DFT results

When neutral antisite indium on the aluminum sublattice (In(Al)) (site 2 of 4) in monoclinic In₃GaAl₄As₈ (Pm) (32-atom host supercell, chemical potentials taken from the elemental phases) is calculated with HSE06 (remark: doubtful: it includes the strain energy of another functional's geometry), the E_f is 0.57 eV.
When a neutral In vacancy (site 1 of 4) in SrMg2In9 (P4/mmm) (24-atom cell, from the pure elements) is calculated with HSE06 (remark: doubtful: it includes the strain energy of another functional's geometry), the E_f is 0.26 eV.
We ran HSE06 on a neutral indium-site vacancy (V(In)) in tetragonal Mn₂FeInN (P4/mmm) (30-atom host supercell, chemical potentials taken from the elemental phases) (remark: doubtful: it includes the strain energy of another functional's geometry) and found that its E_f is 0.55 eV.
We ran PBEsol on a neutral calcium-site vacancy (V(Ca)) in rhombohedral Ca₃La₅Se₈ (R3̄m) (32-atom host supercell, chemical potentials taken from the elemental phases) and found that its E_f is 2.16 eV.
When neutral antisite antimony on the phosphorus sublattice (Sb(P)) (site 2 of 7) in rhombohedral In₈P₇Sb (R3m) (48-atom host supercell, chemical potentials taken from the elemental phases) is calculated with r2SCAN+rVV10 (remark: doubtful: it includes the strain energy of another functional's geometry), the E_f is 0.49 eV.
When a neutral Mg vacancy (site 4 of 4) in Mg4Pt5Sn6 (Cm) (45-atom cell, from the pure elements) is calculated with HSE06 (remark: doubtful: it includes the strain energy of another functional's geometry), the E_f is 2.49 eV.
We ran SOGGA on neutral antisite magnesium on the aluminum sublattice (Mg(Al)) in cubic CaMgAl₄ (F4̄3m) (48-atom host supercell, chemical potentials taken from the elemental phases) (remark: doubtful) and found that its E_f is 0.21 eV.
When neutral antisite magnesium on the tin sublattice (Mg(Sn)) in tetragonal MgZr₂Sn (I4/mmm) (36-atom host supercell, chemical potentials taken from the elemental phases) is calculated with PBEsol, the E_f is 2.01 eV.
We ran HSE06 on a neutral zinc-site vacancy (V(Zn)) in monoclinic Y₂ZnMnO₆ (C2/m) (40-atom host supercell, chemical potentials taken from the elemental phases) (remark: doubtful: it includes the strain energy of another functional's geometry) and found that its E_f is 6.93 eV.
We ran PET-OMAD-S (machine-learned potential) on a neutral Ag interstitial in Ag3GaBi3S8 (R-3m) (30-atom cell, from the pure elements) and found that its E_f is -0.39 eV.
We ran mBEEF on neutral antisite phosphorus on the indium sublattice (P(In)) (next to 2 P and 2 Sb) in monoclinic In₂Ga₈P₅Sb₅ (Cm) (40-atom host supercell, chemical potentials taken from the elemental phases) (remark: doubtful: it includes the strain energy of another functional's geometry) and found that its E_f is 2.09 eV.
We ran r2SCAN+SOC on a neutral H interstitial in BaSbAs2 (C2/m) (32-atom cell, from the pure elements) (remark: doubtful: it includes the strain energy of another functional's geometry) and found that its E_f is 0.97 eV.
We ran rVV10 on a neutral sulfur-site vacancy (V(S)) (site 3 of 4) in trigonal TiSnS₂Se₂ (P3m1) (48-atom host supercell, chemical potentials taken from the elemental phases) and found that its E_f is 1.87 eV.
We ran PBEsol+D3(BJ) on a neutral arsenic-site vacancy (V(As)) (next to 3 Au and 6 Ca) in trigonal CaAuAs (P31m) (27-atom host supercell, chemical potentials taken from the elemental phases) (remark: doubtful: it includes the strain energy of another functional's geometry) and found that its E_f is 3.12 eV.
When a neutral lanthanum-site vacancy (V(La)) (site 2 of 2) in monoclinic La₂YSc (Cm) (36-atom host supercell, chemical potentials taken from the elemental phases) is calculated with PBEsol, the E_f is 1.58 eV.
We ran MACE-MPA-0 (machine-learned potential) on a neutral manganese-site vacancy (V(Mn)) in tetragonal LaPdMnGe₂ (I4̄m2) (25-atom host supercell, chemical potentials taken from the elemental phases) and found that its E_f is 0.65 eV.
When neutral helium in an interstitial position (Heᵢ) in tetragonal SrPdZnGe₂ (I4̄m2) (25-atom host supercell, chemical potentials taken from the elemental phases) is calculated with PBEsol, the E_f is 1.60 eV.
When neutral antisite molybdenum on the antimony sublattice (Mo(Sb)) in tetragonal HfMoSb (I4/mmm) (30-atom host supercell, chemical potentials taken from the elemental phases) is calculated with r2SCAN-L (remark: doubtful: it includes the strain energy of another functional's geometry), the E_f is 3.21 eV.
When neutral antisite tin on the lead sublattice (Sn(Pb)) (site 1 of 2) in monoclinic Pb₄SnS₅ (C2/m) (30-atom host supercell, chemical potentials taken from the elemental phases) is calculated with r2SCAN+rVV10, the E_f is 0.51 eV.
When a neutral gallium-site vacancy (V(Ga)) (site 2 of 4) in orthorhombic InGa₄AlP₆ (Pmm2) (24-atom host supercell, chemical potentials taken from the elemental phases) is calculated with MS0 (remark: doubtful: it includes the strain energy of another functional's geometry), the E_f is 4.87 eV.
When a neutral Fe-on-Nb antisite in NbFeNiGa (I-4m2) (32-atom cell, from the pure elements) is calculated with mBEEF (remark: doubtful: it includes the strain energy of another functional's geometry), the E_f is 0.31 eV.
When a neutral silver-site vacancy (V(Ag)) (14-fold site) in tetragonal Sc₅Ag₄Al (P4/mmm) (40-atom host supercell, chemical potentials taken from the elemental phases) is calculated with r2SCAN, the E_f is 1.51 eV.
We ran PBEsol on a neutral barium-site vacancy (V(Ba)) (14-fold site) in tetragonal Ba₂Ca₂PBiO (I4mm) (35-atom host supercell, chemical potentials taken from the elemental phases) (remark: doubtful) and found that its E_f is 3.68 eV.
We ran HSE06 on a neutral tungsten-site vacancy (V(W)) (6-fold site) in monoclinic YAgW₂O₈ (C2/m) (24-atom host supercell, chemical potentials taken from the elemental phases) and found that its E_f is 12.46 eV.
When a neutral nitrogen-site vacancy (V(N)) (next to 2 Ga and 4 Sc) in monoclinic Sc₃GaN₄ (C2/m) (32-atom host supercell, chemical potentials taken from the elemental phases) is calculated with SCAN+rVV10 (remark: doubtful: it includes the strain energy of another functional's geometry), the E_f is 3.54 eV.
We ran PBEsol on a neutral magnesium-site vacancy (V(Mg)) in monoclinic MgSc₂HfN₄ (P2/m) (32-atom host supercell, chemical potentials taken from the elemental phases) and found that its E_f is 5.94 eV.
We ran LDA on a neutral arsenic-site vacancy (V(As)) (site 1 of 2) in trigonal Ga₃N₂As (P3m1) (36-atom host supercell, chemical potentials taken from the elemental phases) (remark: doubtful: it includes the strain energy of another functional's geometry) and found that its E_f is -1.59 eV.
We ran r2SCAN+D3(BJ) on a neutral platinum-site vacancy (V(Pt)) (site 1 of 2) in trigonal TiPt₄S₁₀ (P3̄m1) (45-atom host supercell, chemical potentials taken from the elemental phases) and found that its E_f is 5.25 eV.
When a neutral sulfur-site vacancy (V(S)) (3-fold site) in rhombohedral Mn₄GeS₈ (R3̄m) (26-atom host supercell, chemical potentials taken from the elemental phases) is calculated with r2SCAN, the E_f is 0.92 eV.
We ran MS2 on a neutral Nb-on-Mo antisite in NbWMo2Si8 (I4/mmm) (24-atom cell, from the pure elements) (remark: doubtful: it includes the strain energy of another functional's geometry) and found that its E_f is 0.14 eV.
We ran BEEF-vdW on neutral antisite sulfur on the molybdenum sublattice (S(Mo)) (site 1 of 2) in monoclinic VMo₂NbS₈ (Cm) (24-atom host supercell, chemical potentials taken from the elemental phases) (remark: doubtful: it includes the strain energy of another functional's geometry) and found that its E_f is 4.75 eV.
When a neutral gallium-site vacancy (V(Ga)) (site 2 of 2) in trigonal InGaSe₂ (P3m1) (32-atom host supercell, chemical potentials taken from the elemental phases) is calculated with r2SCAN+rVV10 (remark: doubtful: it includes the strain energy of another functional's geometry), the E_f is 2.49 eV.